First-principles data

Ag2HgGeSeTe3 (Aem2), Cm order with 42% unlike pairs | r2SCAN | formation enthalpy: -0.15 eV per atom
Sc5Rh4Cu (P4/mmm), +4.5% shear strain between [100] and [001] | PBEsol | electronic density of states near the Fermi level (within about 0.2 eV): 0.433 states/eV per atom | strain energy: 5.791 meV per atom | shear stress τ: 2.601 GPa
iron monoboride (FeB) (Pnma), spins up-up-down-down | r2SCAN | magnetic moment per atom: 0.00 μ_B/atom; vs experiment: FeB (FeB type, Pnma): saturation moment per atom 0.56 μB (bulk magnetic measurements)
Ag3In2 (Fddd) | PBEsol (remark: doubtful) | relative energy E_rel (reference: P-3m1 structure): 36.17 meV per atom
Ni3Pt5Si4 (I-42m), I-42m order with 58% unlike pairs | PBEsol | electronic density of states near the Fermi level (within about 0.4 eV): 0.423 states/eV per atom | relative energy vs. the I-42m ordering with 75% heteroatomic pairs: 23.19 meV per atom
Ag5PO4Se (P4/nmm) | PBEsol | V/N: 15.1 Å3/atom
CoAsO4 (P2/m) | rev-vdW-DF2 (remark: without LO-TO splitting) | highest phonon wavenumber at q = 0 (without LO–TO splitting): 650 1/cm
NaCuIn2Se4 (Ama2) | SevenNet-0+D3(BJ) (machine-learned potential) | V/N: 26.3 Å3/atom
W2Ru7Ir (P3m1) | PBEsol+SOC | electronic density of states near the Fermi level (within about 0.2 eV): 0.844 states/eV per atom
Ta3WAs4 (Cc) | r2SCAN | lattice parameter a: 7.031 angstrom | b-axis lattice constant: 12.40 angstrom | unit-cell edge length c: 7.309 angstrom | D_calc: 12.20 g/cc | mean NN distance: 2.559 angstrom | interaxial angle β in the conventional cell: 118.7 degrees
Ti3Sn (Pm-3m) | r2SCAN | lattice parameter a: 4.154 angstrom | D_calc: 6.075 g/cc | mean NN distance: 2.938 angstrom | shortest bond length from Sn to its first coordination sphere: 2.938 angstrom | maximum first-shell bond length around tin: 2.938 angstrom; vs experiment: Ti3Sn (P63/mmc): density 6 g/cm³
RbCoGaF6 (P312) | r2SCAN | V/N: 16.2 Å3/atom